crystal  space group  system  method  remark  result
trigonal As2SrZn2  #164  Zn vacancy, in the growth that favours it most  r2SCAN with HSE06 band edges  -  formation energy E_f of the defect with charge 0 for a Fermi level at the top of the valence band 1.61 eV; formation energy E_f of the defect with charge -1 for a Fermi level at the top of the valence band 1.63 eV; formation energy E_f of the defect with charge -2 for a Fermi level at the top of the valence band 1.69 eV
double perovskite lanthanum zinc titanate  -  Mg incorporated on the La sublattice, in the growth that favours it most  r2SCAN with HSE06 band edges  -  formation energy E_f of the defect with charge +1 for a Fermi level at the top of the valence band 2.37 eV; formation energy E_f of the defect with charge -1 for a Fermi level at the top of the valence band 3.60 eV
rhombohedral S3SbTl3  #160  Br incorporated on the S sublattice, in the growth that favours it most  r2SCAN+rVV10 with HSE06 band edges  further charges may be stable  formation energy E_f of the defect with charge +1 for a Fermi level at the top of the valence band -0.28 eV; formation energy E_f of the defect with charge -1 for a Fermi level at the top of the valence band 3.24 eV
alpha-PbO2-type magnesium difluoride  -  Tm incorporated on the Mg sublattice, in the growth that favours it most  r2SCAN with HSE06 band edges  further charges may be stable  formation energy E_f of the defect with charge +1 for a Fermi level at the top of the valence band -6.28 eV; formation energy E_f of the defect with charge -1 for a Fermi level at the top of the valence band 12.45 eV
stannite-type AZTS  -  Ni incorporated on the Sn sublattice, in the growth that favours it most  r2SCAN with HSE06 band edges  -  formation energy E_f of the defect with charge +2 for a Fermi level at the top of the valence band 1.90 eV; formation energy E_f of the defect with charge +1 for a Fermi level at the top of the valence band 1.36 eV; formation energy E_f of the defect with charge 0 for a Fermi level at the top of the valence band 1.63 eV; formation energy E_f of the defect with charge -1 for a Fermi level at the top of the valence band 2.31 eV; formation energy E_f of the defect with charge -2 for a Fermi level at the top of the valence band 3.81 eV
Bi3GaS6  Cmc21  Bi vacancy, site 8b at 0.19 0.4 0.07, in the growth that favours it most  r2SCAN+rVV10 with HSE06 band edges  further charges may be stable  formation energy E_f of the defect with charge -3 for a Fermi level at the top of the valence band 4.39 eV
monoclinic silicon(IV) sulfide  #14  Si antisite on the S site, site 4e at 0.23 0.61 0.51, in the growth that favours it most  r2SCAN+rVV10 with HSE06 band edges  further charges may be stable  formation energy E_f of the defect with charge +4 for a Fermi level at the top of the valence band 0.20 eV; formation energy E_f of the defect with charge +3 for a Fermi level at the top of the valence band 0.21 eV; formation energy E_f of the defect with charge +2 for a Fermi level at the top of the valence band 0.48 eV; formation energy E_f of the defect with charge +1 for a Fermi level at the top of the valence band 1.14 eV; formation energy E_f of the defect with charge 0 for a Fermi level at the top of the valence band 2.62 eV; formation energy E_f of the defect with charge -1 for a Fermi level at the top of the valence band 5.32 eV
orthorhombic Y2TiO5  Pnma  Y vacancy, site 4c at 0.14 0.25 0.56, in the growth that favours it most  r2SCAN with HSE06 band edges  -  formation energy E_f of the defect with charge +3 for a Fermi level at the top of the valence band 3.18 eV; formation energy E_f of the defect with charge +2 for a Fermi level at the top of the valence band 3.78 eV; formation energy E_f of the defect with charge +1 for a Fermi level at the top of the valence band 4.67 eV; formation energy E_f of the defect with charge -2 for a Fermi level at the top of the valence band 8.64 eV; formation energy E_f of the defect with charge -3 for a Fermi level at the top of the valence band 10.62 eV